Co<sub>7</sub>GeSi<sub>6</sub> in P4/mmm was studied in r2SCAN, where its near-Fermi-level density of states (DOS, window half-width ≈ 0.4 eV) equals 0.380 states/eV per atom, its degree of spin polarisation around E<sub>F</sub> equals -40.16 % and its largest local spin magnetic moment μ<sub>spin</sub> equals 0.887 μ_B.
Within HSE06, UYO<sub>4</sub> in P4/mmm (+1.6% isotropic strain within the (001) plane) (remark: doubtful) is found to have a theoretical band gap of 0.00 eV.
Within rVV10, C<sub>15</sub>H<sub>15</sub>N<sub>3</sub>O<sub>2</sub> in P-1 (P = 4 GPa) is found to have a theoretical band gap of 1.08 eV.
Within HSE06, AuAsO4 in C2/c is found to have a theoretical band gap of 3.72 eV.